Calculated properties

K2LaReN4 (space group I-4), (100) surface, 6.1 Å film by DFT-PBEsol → surface energy 0.16 J/m2
MgPtIn4 (space group I4/mcm), (100) surface, 3.4 Å film by hybrid DFT (HSE06) (remark: doubtful: it includes the strain energy of another functional's geometry) → surface energy 0.71 J/m2
CuGe (space group P63/mmc), (10-10) surface, 13.1 Å film by DFT (LDA) (remark: doubtful: it includes the strain energy of another functional's geometry) → surface energy 1.32 J/m2
(010)-oriented orthorhombic ordered Rb0.5K0.5C surface (space group Pnma), 5.7 Å slab by SCAN+rVV10 (remark: doubtful: it includes the strain energy of another functional's geometry) → surface energy 0.32 J/m2
(110)-oriented tetragonal Cu4Rh3 surface (space group I4/mmm), 7.5 Å slab by PET-OMat-S (machine-learned potential) → surface energy 1.94 J/m2
(11-20)-oriented hexagonal Ti2Si surface (space group P63/mmc), 8.8 Å slab by HISS (remark: doubtful: it includes the strain energy of another functional's geometry) → surface energy 2.23 J/m2
MnFe2Pt (space group I4/mmm), (100) surface, 3.6 Å film by DFT (r2SCAN) (remark: not the ground state; doubtful: it includes the strain energy of another functional's geometry) → surface energy 1.92 J/m2
(10-10)-oriented trigonal Ag7Pd2 surface (space group P-31m), 8.5 Å slab by DFT (r2SCAN) → surface energy 1.27 J/m2
Pd3AuSn6 (space group R-3m), (11-20) surface, 4.4 Å film by DFT (r2SCAN) → surface energy 0.70 J/m2
(100)-oriented monoclinic TlAsSe3 surface (space group P21), 19.1 Å slab by hybrid DFT (HSE06) (remark: doubtful: it includes the strain energy of another functional's geometry) → surface energy 0.24 J/m2
(101)-oriented MoSi2-type PdTi2 surface (space group I4/mmm), 5.9 Å slab by DFT (r2SCAN) → surface energy 2.20 J/m2
TiCoAl2 (space group R3m), (11-20) surface, 8.5 Å film by MACE-MPA-0 (machine-learned potential) → surface energy 1.38 J/m2
(100)-oriented tetragonal Ag2Pd5Sc surface (space group I4/mmm), 4.0 Å slab by DFT-PBEsol → surface energy 1.68 J/m2
(11-20)-oriented rhombohedral PtFe5 surface (space group R-3m), 5.8 Å slab by EAM (force field) (remark: not the ground state) → surface energy 0.94 J/m2
(11-20)-oriented trigonal Ga2Cu3NiHf2 surface (space group P3m1), 8.2 Å slab by HSEsol (remark: doubtful: it includes the strain energy of another functional's geometry) → surface energy 2.17 J/m2
(001)-oriented clinopyroxene ZnCaGe2O6 surface (space group C2/c), 10.5 Å slab by DFT (LDA) (remark: doubtful: it includes the strain energy of another functional's geometry) → surface energy 1.08 J/m2